| compound | space group | system | theory | remark | result | experiment |
|---|---|---|---|---|---|---|
| hexagonal C2 Si1 Ti1 | P6₃mc | - | PBEsol | - | formation energy -0.07 eV/atom | - |
| MgSiO3 | R3c | - | PBE0@PBE | - | calculated band gap 7.74 eV | MgSiO3 (enstatite, Pbca): band gap 8.8 eV (300 K, normal-incidence specular reflectance) |
| orthorhombic Cd2 Hg1 S3 | Imm2 | - | HSE06@PBE | - | calculated band gap 1.46 eV | - |
| rhombohedral Pb1 S3 Si1 | R3c | +1% [0001] uniaxial strain | WC | - | volume 26.8 Å³/atom | - |
| orthorhombic Hf1 Nb1 Si2 | Pmmm | - | PBEsol | - | density 8.413 g/cm³; mean distance to the nearest neighbour 2.644 Å; lattice constant a 3.675 Å; lattice constant b 3.803 Å; lattice constant c 4.627 Å; mean distance from the Hf site to its 12 nearest neighbours 2.864 Å | - |
| cubic Bi2 Hg3 | Pn3̄m | - | optB88-vdW | doubtful | density of states within about 0.2 eV of the Fermi level 0.453 states/eV per atom | - |
| rhombohedral Co3 Ni1 O8 Zn2 | R3̄m | - | PBE+U | - | volume 9.8 Å³/atom | - |
| trigonal Al2 As3 In1 | P3m1 | - | SevenNet-l3i5 (machine-learned potential) | - | elastic constant C44 24.70 GPa | - |
| rhombohedral zinc germanium nitride | R3m | - | PW91 | - | calculated band gap 0.00 eV | ZnGeN2 (Pna21): band gap 3.4 eV (vapor-liquid-solid grown, photoluminescence) |
| orthorhombic O4 Si1 Sn1 | Cmmm | biaxial ε∥ = -2%, (001) plane | PBEsol+D3(BJ) | - | hole mass (harmonic mean over directions) 1.313 m_e | - |
| orthorhombic Co2 Fe5 | Fmmm | biaxial ε∥ = +2.4%, (001) plane | MACE-MPA-0 (machine-learned potential) | - | volume 12.1 Å³/atom | - |
| orthorhombic Mg14 Sb1 Sn1 | Amm2 | (001)-plane biaxial strain: +2.4%, cell clamped out of plane | AM05 | - | density of states within about 0.4 eV of the Fermi level 0.407 states/eV per atom | - |